Calculated properties

compound	symmetry	theory	result	lab value
orthorhombic LuSeBr	Pmmn, orthorhombic	r²SCAN+D4	minimum energy spacing between the highest and second-highest valence bands near the band edge 0.11 eV; lowest hole effective mass in any crystal direction 0.34 mₑ; separation ΔE between the top valence band and the next lower band at the hole band edge 0.17 eV; intralayer anisotropy factor of me* (largest/smallest) 3.0; electron effective mass along the lightest in-plane direction 0.42 mₑ	-
ThGeTe4	Cmc21	r²SCAN+D4	minimum energy spacing between the highest and second-highest valence bands near the band edge 0.16 eV; lowest hole effective mass in any crystal direction 1.09 mₑ; largest principal effective mass of holes 1.39 mₑ; separation ΔE between the top valence band and the next lower band at the hole band edge 0.25 eV; intralayer anisotropy factor of me* (largest/smallest) 1.7; electron effective mass along the lightest in-plane direction 0.29 mₑ	-
tetragonal Cd6Se5Br2	I-4m2, tetragonal	r²SCAN+D4	minimum energy spacing between the highest and second-highest valence bands near the band edge 0.00 eV; lowest hole effective mass in any crystal direction 0.70 mₑ; largest principal effective mass of holes 14.28 mₑ; separation ΔE between the top valence band and the next lower band at the hole band edge 0.00 eV; electron effective mass averaged in the layer plane 0.15 mₑ	-
orthorhombic Hg4As2ICl	Pmma, orthorhombic	r²SCAN+D4	minimum energy spacing between the highest and second-highest valence bands near the band edge 0.00 eV; lowest hole effective mass in any crystal direction 0.16 mₑ; largest principal effective mass of holes 3.12 mₑ; separation ΔE between the top valence band and the next lower band at the hole band edge 0.10 eV; average effective mass of the heavier carrier 0.44 mₑ	-
rhombohedral manganese platinum bromide MnPtBr6	R-3, rhombohedral	r²SCAN+U+rVV10	minimum energy spacing between the highest and second-highest valence bands near the band edge 0.00 eV; lowest hole effective mass in any crystal direction 1.88 mₑ; largest principal effective mass of holes 3.26 mₑ; separation ΔE between the top valence band and the next lower band at the hole band edge 0.06 eV	-
monoclinic AlBi2Se4Br	C2/m, monoclinic	r²SCAN+D4	minimum energy spacing between the highest and second-highest valence bands near the band edge 0.21 eV; lowest hole effective mass in any crystal direction 0.56 mₑ; largest principal effective mass of holes 2.43 mₑ; separation ΔE between the top valence band and the next lower band at the hole band edge 0.69 eV; avg. intralayer hole eff. mass 0.58 mₑ	-
triclinic NbS2Br2	P-1, triclinic	r²SCAN+D4	minimum energy spacing between the highest and second-highest valence bands near the band edge 0.71 eV; lowest hole effective mass in any crystal direction 1.47 mₑ; largest principal effective mass of holes 10.59 mₑ; separation ΔE between the top valence band and the next lower band at the hole band edge 1.13 eV; energy separation between the CBM and the opposite-spin conduction band edge 0.00 eV; depth of the highest opposite-spin valence state below the valence band maximum 0.00 eV	-
monoclinic CdSb2S3Br2	P21/m, monoclinic	r²SCAN+D4	minimum energy spacing between the highest and second-highest valence bands near the band edge 0.06 eV; lowest hole effective mass in any crystal direction 0.94 mₑ; largest principal effective mass of holes 2.46 mₑ; separation ΔE between the top valence band and the next lower band at the hole band edge 0.08 eV; intralayer anisotropy factor of me* (largest/smallest) 20.1; electron effective mass along the lightest in-plane direction 0.85 mₑ	-
monoclinic HfSe2S	P21/m, monoclinic	r²SCAN+D4	minimum energy spacing between the highest and second-highest valence bands near the band edge 0.00 eV; lowest hole effective mass in any crystal direction 0.43 mₑ; largest principal effective mass of holes 16.05 mₑ; separation ΔE between the top valence band and the next lower band at the hole band edge 0.17 eV; electron effective mass averaged in the layer plane 0.22 mₑ	-
2H-MoTe2	P63/mmc	r²SCAN+D4	minimum energy spacing between the highest and second-highest valence bands near the band edge 0.07 eV; lowest hole effective mass in any crystal direction 1.18 mₑ; largest principal effective mass of holes 1.79 mₑ; separation ΔE between the top valence band and the next lower band at the hole band edge 0.53 eV; electron effective mass averaged in the layer plane 0.59 mₑ	-
orthorhombic silver mercury aluminum selenide AgHgAlSe3	C2221, orthorhombic	r²SCAN+D4	minimum energy spacing between the highest and second-highest valence bands near the band edge 0.00 eV; lowest hole effective mass in any crystal direction 1.36 mₑ; largest principal effective mass of holes 2.67 mₑ; separation ΔE between the top valence band and the next lower band at the hole band edge 0.12 eV	-
CuBr-IV	P4/nmm	r²SCAN+D4	minimum energy spacing between the highest and second-highest valence bands near the band edge 0.00 eV; lowest hole effective mass in any crystal direction 1.40 mₑ; largest principal effective mass of holes 2.30 mₑ; separation ΔE between the top valence band and the next lower band at the hole band edge 0.00 eV; avg. intralayer hole eff. mass 1.40 mₑ	CuBr (F-43m): hole mass = 1.4 m_e
cubic potassium manganese chloride KMnCl3	Pm-3m, cubic	r²SCAN+U+rVV10	minimum energy spacing between the highest and second-highest valence bands near the band edge 0.00 eV; lowest hole effective mass in any crystal direction 2.50 mₑ; largest principal effective mass of holes 2.50 mₑ; separation ΔE between the top valence band and the next lower band at the hole band edge 0.00 eV	-
demicheleite-(I) (BiSI)	-	r²SCAN+D4	minimum energy spacing between the highest and second-highest valence bands near the band edge 0.00 eV; lowest hole effective mass in any crystal direction 0.98 mₑ; largest principal effective mass of holes 1.93 mₑ; separation ΔE between the top valence band and the next lower band at the hole band edge 0.12 eV; limited density-of-states mass mde for electrons 1.26 mₑ	-
HfAsI	Pmmn	r²SCAN+D4	minimum energy spacing between the highest and second-highest valence bands near the band edge 0.01 eV; lowest hole effective mass in any crystal direction 0.12 mₑ; largest principal effective mass of holes 0.77 mₑ; separation ΔE between the top valence band and the next lower band at the hole band edge 0.05 eV; avg. intralayer hole eff. mass 0.18 mₑ	-
orthorhombic Cu2IBr	Pnma, orthorhombic	r²SCAN+D4	minimum energy spacing between the highest and second-highest valence bands near the band edge 0.00 eV; lowest hole effective mass in any crystal direction 0.78 mₑ; largest principal effective mass of holes 13.38 mₑ; separation ΔE between the top valence band and the next lower band at the hole band edge 0.03 eV; electron effective mass averaged in the layer plane 0.32 mₑ	-